DFT results

According to r2SCAN+rVV10, Ba₂PtTe [R-3m, no. 166] has a formation energy ΔEcp relative to the most competing phases of 121 meV/atom.
According to HSE06, α-SnO [P4/nmm, no. 129] has a calculated E_gap of 0.6 eV. As measured, it has a band gap of 0.7 eV (indirect, approximate).